DFT results

r2SCAN on r2SCAN+rVV10 geometries run on a-Al2O3 with F coverage of 7.2 nm⁻², surface O atom (bonded to 3 Al; 2.4 Å below the adsorbate-free surface's top heavy atom) beside intact adsorbed MgCp2, coverage 0.90 × 10¹⁴ cm⁻² (remark: one small patch, and a learned potential made the glass; the surface is metastable, as it has a lower form; partly dissociated, with a bond stretched by over 18%; a bond of the surface opens) finished: ground-state partial charge on O from Bader analysis = -1.65 e, final-state partial charge on O from Bader analysis, including the charge of the core hole = -0.93 e
r2SCAN on r2SCAN+rVV10 geometries run on hydroxyl-covered monoclinic HfO2(-111) with OH densities of 2.3 nm⁻² (terminal) and 2.3 nm⁻² (bridging), O atom (bonded to C, and to 2 Hf of the surface) of intact adsorbed Cr(CO)6, coverage 0.76 × 10¹⁴ cm⁻² (remark: a bond of the surface opens; less sure, as electrons probably drifted into a level that the hole pulls down) finished: final-state partial charge on O from Bader analysis, including the charge of the core hole = -0.78 e, adsorbate's uptake of Bader electrons in response to core ionisation (overstates the charge transfer) = 0.28
r2SCAN run on baddeleyite (zirconia), Cr substitutional on Zr, q = +2 (remark: metastable, as the same atoms form a lower defect; the ground state's spin is unsure) finished: average Bader charge of 2 O atoms 1.7 Å from the defect center (lower-valued of 2 types at that distance) = -0.98 e, net Bader charge of one oxygen atom located 1.7 Å from the center of the defect, for the higher-valued of 2 kinds of site there = -0.91 e, Bader atomic charge at a single O site (distance to defect centre: 1.9 Å) = -1.15 e, Bader atomic charge at a single O site (distance to defect centre: 2.0 Å) = -1.21 e, Bader atomic charge at a single O site (distance to defect centre: 2.3 Å) = -1.29 e, Bader atomic charge at a single O site (distance to defect centre: 2.9 Å) = -1.28 e
r2SCAN on r2SCAN+rVV10 geometries run on OCH3-functionalized α-cristobalite SiO2(101) (4.9 groups/nm²), O atom (in HO2; bonded to O, and to C of the surface) of reacted O2 (turned into HO2 (with H from the slab, on C)), coverage 0.61 × 10¹⁴ cm⁻² (remark: other products may be lower) finished: ground-state partial charge on O from Bader analysis = -0.61 e
r2SCAN run on HfZrO4 (HZO) (Pc), La substitutional on Zr adjacent to a C substitutional on O, polar orthorhombic phase, Hf and Zr in alternate (001) planes, charge +1, on the O site with 2 Hf at 2.13 to 2.25 Å and 2 Zr at 2.13 to 2.26 Å, atom: O with 1 C at 1.52 Å, 2 Hf at 2.16 to 2.33 Å and 2 Zr at 2.32 to 2.80 Å, 1.5 Å from the defect finished: ground-state q_Bader(O) = -1.20 e, Bader charge difference Δq of O (defective minus pristine crystal) = 0.14 e